Nb2Ti2GeSi (P4mm, #99)
functional: MACE-MPA-0 (machine-learned potential)
frequency of the lowest Γ-point optical mode (negative values denote imaginary frequencies): 97.46 cm⁻¹

In2Ga3P4As (R3m, #160)
functional: PBEsol
frequency of the lowest Γ-point optical mode (negative values denote imaginary frequencies): 37.38 cm⁻¹

Si3GeSn2 (I-4m2, #119), biaxially strained by +2% in the (001) plane
functional: r²SCAN
frequency of the lowest Γ-point optical mode (negative values denote imaginary frequencies): 71.64 cm⁻¹
mean κ_lat (T = 300 K): 49.79 W m-1 K-1
κ_lat ⊥ c at 300 K: 55.66 W m-1 K-1
mean κ_lat of the monoisotopic crystal at T = 300 K: 66.37 W m-1 K-1

La2Ir2Zn intermetallic (Immm, #71)
functional: PET-OMat-S (machine-learned potential)
frequency of the lowest Γ-point optical mode (negative values denote imaginary frequencies): 71.69 cm⁻¹

Heusler TiPd2Sn
functional: HSE06
frequency of the lowest Γ-point optical mode (negative values denote imaginary frequencies): 94.82 cm⁻¹

rubidium lithium rhodium bromide (Rb2LiRhBr6) (P-3m1, #164), uniaxial strain ε = +1% along [11-20]
functional: PBEsol
frequency of the lowest Γ-point optical mode (negative values denote imaginary frequencies): 23.79 cm⁻¹
ε_∞ (isotropic average): 3.760
mean long-wavelength refractive index: 1.939

Pt3Ni2 intermetallic (C2/m, #12)
functional: PET-OMat-S (machine-learned potential)
frequency of the lowest Γ-point optical mode (negative values denote imaginary frequencies): 100.6 cm⁻¹

spinel cadmium gallate
functional: r²SCAN+D3(BJ)
frequency of the lowest Γ-point optical mode (negative values denote imaginary frequencies): 133.8 cm⁻¹
ε_∞ (isotropic average): 4.087
mean long-wavelength refractive index: 2.022
refractive index difference n_e − n_o: 0.000

calcium bismuth oxide (CaBiO3) (R3, #146), at 15 GPa
functional: r²SCAN+D3(BJ)-ATM
frequency of the lowest Γ-point optical mode (negative values denote imaginary frequencies): 121.5 cm⁻¹
ε_∞ (isotropic average): 4.782
mean long-wavelength refractive index: 2.187
refractive index difference n_e − n_o: -0.023

AlGe2Sb (I-42d)
functional: r²SCAN
frequency of the lowest Γ-point optical mode (negative values denote imaginary frequencies): 67.74 cm⁻¹

BaBi2O4 (C2/m), at 6 GPa
functional: HSE06+D3(BJ)
frequency of the lowest Γ-point optical mode (negative values denote imaginary frequencies): 44.73 cm⁻¹

Ta2AlC MAX phase, biaxially strained by +1.2% in the (10-10) plane
functional: HSE06
frequency of the lowest Γ-point optical mode (negative values denote imaginary frequencies): 63.12 cm⁻¹

InB3As2Sb2 (R3m, #160)
functional: r²SCAN
frequency of the lowest Γ-point optical mode (negative values denote imaginary frequencies): 45.49 cm⁻¹

thallium tin zinc telluride (Tl2SnZn2Te4) (C2/m, #12), fixed Cs2SnZn2Te4 cell
functional: r²SCAN
frequency of the lowest Γ-point optical mode (negative values denote imaginary frequencies): 14.69 cm⁻¹

MoIr2Zn intermetallic (P4/mmm, #123)
functional: r²SCAN
frequency of the lowest Γ-point optical mode (negative values denote imaginary frequencies): 107.4 cm⁻¹

Y2NBi (P4/nmm, #129), biaxially strained by +2% in the (110) plane
functional: PET-OMAD-S (machine-learned potential)
frequency of the lowest Γ-point optical mode (negative values denote imaginary frequencies): 47.48 cm⁻¹

NbMoSe3Te (P3m1, #156)
functional: optB88-vdW
frequency of the lowest Γ-point optical mode (negative values denote imaginary frequencies): 19.54 cm⁻¹

SnO (Pmn21), +2.4% shear strain between [100] and [001]
functional: LDA
frequency of the lowest Γ-point optical mode (negative values denote imaginary frequencies): 99.96 cm⁻¹

strontium lead tin oxide (SrPb2SnO) (P4/mmm, #123), fixed Ba2SrSnO cell
functional: r²SCAN
frequency of the lowest Γ-point optical mode (negative values denote imaginary frequencies): -169.3 cm⁻¹

full-Heusler FeCo2Ga, biaxially strained by +2.4% in the (001) plane
functional: PBEsol
frequency of the lowest Γ-point optical mode (negative values denote imaginary frequencies): 203.8 cm⁻¹

Ti3ZnAl2 (Cmmm)
functional: HSE12s
frequency of the lowest Γ-point optical mode (negative values denote imaginary frequencies): 165.0 cm⁻¹

La2Ge2Se (R-3m, #166)
functional: r²SCAN
frequency of the lowest Γ-point optical mode (negative values denote imaginary frequencies): 87.38 cm⁻¹

RhAg4 (I4/m), +1.2% uniaxial strain along [001]
functional: r²SCAN
frequency of the lowest Γ-point optical mode (negative values denote imaginary frequencies): 106.2 cm⁻¹

SnSi2Ge2 (Cm, #8), at 1.5 GPa
functional: GFN1-xTB (tight binding)
frequency of the lowest Γ-point optical mode (negative values denote imaginary frequencies): 39.62 cm⁻¹

Nb4Pt intermetallic (C2/m, #12)
functional: MACE-MPA-0 (machine-learned potential)
frequency of the lowest Γ-point optical mode (negative values denote imaginary frequencies): 84.42 cm⁻¹

MnFeNiGa (F-43m)
functional: HSE06
remark: doubtful: the run may have ended in a false, metastable or unconverged electronic or spin state
frequency of the lowest Γ-point optical mode (negative values denote imaginary frequencies): -206.5 cm⁻¹

zinc nitride (ZnN6) (C2, #5)
functional: HISS+SOC
frequency of the lowest Γ-point optical mode (negative values denote imaginary frequencies): 49.13 cm⁻¹

magnesium vanadium bromide (MgV2Br6) (C2/m, #12)
functional: rVV10
remark: not the ground state
frequency of the lowest Γ-point optical mode (negative values denote imaginary frequencies): 55.80 cm⁻¹

CdYAsSe (R3m, #160)
functional: PBEsol
frequency of the lowest Γ-point optical mode (negative values denote imaginary frequencies): 24.92 cm⁻¹
ε_∞ (isotropic average): 7.601
mean long-wavelength refractive index: 2.757

Cs2GeCl4Br2 (I4/mmm)
functional: HSE06
frequency of the lowest Γ-point optical mode (negative values denote imaginary frequencies): 34.86 cm⁻¹

VSb2 (vanadium diantimonide) (I4/mcm, #140), fixed FeSb2 cell
functional: HISS
frequency of the lowest Γ-point optical mode (negative values denote imaginary frequencies): 89.27 cm⁻¹

chalcopyrite BeGeN2, biaxially strained by -0.8% in the (100) plane
functional: r²SCAN
frequency of the lowest Γ-point optical mode (negative values denote imaginary frequencies): 268.4 cm⁻¹
mean κ_lat (T = 300 K): 78.45 W m-1 K-1
κ_lat ⊥ c at 300 K: 74.71 W m-1 K-1
c-axis lattice thermal conductivity at 300 K: 85.94 W m-1 K-1
mean κ_lat of the monoisotopic crystal at T = 300 K: 95.51 W m-1 K-1